DFT results

Within r2SCAN, the bound Br–vacancy pair, with the vacancy on the Si site, in Ni3Si (space group Pm-3m, #221) (Br coordinated by 12 Ni) is found to have a smallest ħω of the three localized Br modes in a rigid host lattice of 17 meV, a Br vibrational energy ħω (middle of three modes, frozen host lattice) of 17 meV and a highest Br vibrational frequency ħω in the rigid-lattice approximation of 17 meV.